DFT results

amorphous Si₃N₄ surface with 4.3 NH₂ nm⁻² and 4.3 NH nm⁻², reaction N-H* + SiHCl3 → N-SiHCl2* + HCl, surface cell area 1.16 nm², p = 10 Pa by transition-state theory on ωB97M-V//r²SCAN+rVV10 (remark: r2SCAN+rVV10 missed its lab check on sticking probabilities; includes a surface proton's move; its edge-sharing tetrahedra may be unusually reactive; one patch of a glass that a learned potential made; the adsorbed by-product has given its proton to another atom; the slab has a lower form) -> log10 of the net rate per site in s⁻¹, ignoring competing reactions (150 °C) 2.7, log10 of the net rate per site in s⁻¹, ignoring competing reactions (250 °C) 2.0, log10 of the net rate per site in s⁻¹, ignoring competing reactions (350 °C) 1.5, log10 of the net rate per site in s⁻¹, ignoring competing reactions (450 °C) 1.1
dissociation of adsorbed SiH₂I₂ into adsorbed SiHI₂ and H on O-covered, Si-terminated tetragonal MoSi₂(112) (12.1 O nm⁻²), cell cross-section 1.24 nm^2 by RPBE//rev-vdW-DF2 (remark: the layer has a lower arrangement that the search missed; the surface itself rearranges; may include a further rebuilding of the surface; it binds differently on the clean surface) -> energy of the transition state less that on the clean surface, both relative to the gas 1.18 eV
a-Al₂O₃ with 7.2 surface OH sites per nm², band of the O-H stretch of OH bonded to two Al (the 3rd highest in wavenumber of 3 such; one mode per cell), supercell cross-section 1.1 nm² by DFT-PBEsol (remark: such values missed their lab check in r2SCAN+rVV10; one small patch, and a learned potential made the glass) -> harmonic wavenumber 3331 cm-1
amorphous InGaZnO4 (cooled at 270 K/ps), In atom (bonded to 6 O; 2.70 Å from the defect) at an O vacancy holding two H (charge +2; as one H on metal and a hydroxyl; the missing O was bonded to 1 In, 1 Ga and 2 Zn; nearest metals Ga at 1.8 Å, Zn at 2.1 Å, In at 2.3 Å, Zn at 2.5 Å and Zn at 3.3 Å) by DFT-r2SCAN (remark: not checked against measurements; a learned potential made the glass; without the cell's charged background, about 0.2 eV higher per unit of positive charge; with the core hole its sign may differ) -> initial-state In 1s binding-energy shift (relative to its element's mean in the defect-free film) 0.45 eV, initial-state In 1s binding-energy shift (relative to the same atom without the defect) 0.50 eV